DFT results

Te_Se⁰ in Zn₃SeTe₂ in Cmc2₁ (24-atom cell) was studied in PBE+D3(BJ), where its computed largest gap near E_F equals 1.042 eV and its computed HOMO-LUMO energy gap ΔE_HL equals 1.042 eV. Within GGA-PBE, the (100) surface of TiVO4 in Pmn21 (5.8 Å film) is found to have a net magnetization of 0.2 Bohr magnetons per atom.